Calculated properties

Hf migration by the vacancy mechanism in Nb2N (space group P-31m) (on Nb's site, paired with a vacancy of Nb) was studied in r2SCAN meta-GGA (remark: this method missed its lab check), where its activation energy of diffusion at a fixed vacancy concentration equals 3.13 eV. ABC-type thermal ALD of Mo on Mo(111) (A = Mo(CH2CHCH2)Cp(CO)2, B = O₃, C = H₂) (doses: 10 Pa for 2 s then 100 Pa for 10 s then 100 Pa for 10 s, with 5 s purges) was studied in a mean-field microkinetic model on RPBE//rev-vdW-DF2 (worse than guessing on published processes) (remark: this model missed its lab check; the precursor already loosens a ligand as it lands; the model has no sink for the precursor's carbon, so any that stays limits growth; saturation is unsure, as dense layers rebuild the surface; no growth of Mo, with solid Mo4O11 favoured; that may be false, as this functional puts deposition too far uphill), where its net Mo growth per cycle (100 °C) equals 0.00 atoms/nm² and its net Mo growth per cycle (200 °C) equals 0.00 atoms/nm².